Simulation summary

r²SCAN run on HgScAu₂Si₂ (space group P6̄m2), biaxially strained by +1.5% in the (0001) plane (remark: without LO-TO splitting) finished: highest phonon wavenumber at q = 0 (without LO–TO splitting) = 310 1/cm
optB88-vdW run on MgHgZn₂Te₄ (space group R3m) finished: harmonic average of the effective mass of holes over crystal directions = 0.140 m0
HSE run on Ta3AgAu2 (space group C2/m) finished: polycrystalline P-wave velocity = 4.215 km/s, polycrystalline transverse sound velocity = 2.124 km/s, θ_D from elastic constants = 274.1 K
GGA-PBEsol run on Cd₂MgHg₂ZnS₆ (space group Cm), biaxially strained by -1% in the (001) plane finished: calculated minimum vertical band gap = 0.795 eV
HSE run on VRuIrPt (space group Pmmm) finished: calculated electronic band gap = 0.00 eV
GGA-PBEsol run on Mn6GaSn2Si3 (space group Cmmm) (remark: doubtful: the cell and its end members may not have kept one structure) finished: ΔH_mix relative to Mn₂GaSi (P4/mmm) and Mn₂SnSi (P4/mmm) = 2.592 meV per atom
MS0 run on PdPbF₆ (space group R3̄m) finished: atomic volume = 13.5 A^3/atom
GGA-PBEsol run on Mg₅ZnS₃Se₃ (space group R3) finished: ε_∞ (isotropic average) = 4.774, long-wavelength refractive index n_∞ averaged over polarisation directions = 2.185, optical anisotropy Δn (n_e − n_o) = 0.037
TPSS run on Ti₄N (space group Cmmm) finished: atomic volume = 14.4 A^3/atom
vdW-DF3-opt1 run on HfZrSnS6 (space group Cm), +2% biaxial strain in the (001) plane, other dimensions held finished: calculated minimum vertical band gap = 0.957 eV
HSE run on NbMo₂Al₉ (space group Fmmm) finished: enthalpy of formation = -0.37 eV per atom
DD-PBE0 run on copper aluminum ditelluride (CuAlTe₂) (space group Pm), at p = 1 GPa finished: calculated electronic band gap = 1.28 eV [observed: CuAlTe2 (chalcopyrite, I-42d) at ambient pressure: band gap = 2.06 eV (300 K)]